Calculated properties

Y(SeO$_3$)Br (Pnma, #62) by HSE06 hybrid DFT → theoretical band gap 5.51 eV
BaCuBiSb (P4/nmm, #129) by r2SCAN+rVV10 → electronic density of states at the Fermi level N(E$_F$) 0.50 per eV per atom